Calculated properties

A surface Ta atom (bonded to 5 N, and to C of the adsorbate; 0.6 Å below the adsorbate-free surface's top heavy atom; one of 2 alike) beside reacted CF2 (split into C (on N and Ta) and 2 × F (on Ta)) on distorted form of the adsorbate-free c-TaN(100) surface (at a coverage of 0.65/nm²) was studied in PBEsol ΔSCF on r2SCAN+rVV10 geometries (remark: its lab check passed, but had no case like this; the thin slab distorts; the surface is metastable, as it has a lower form; the slab is probably too thin, so it may be 0.4 eV off; other products may be lower), where its Ta 4f7/2 CLS relative to the substrate component equals -0.09 eV.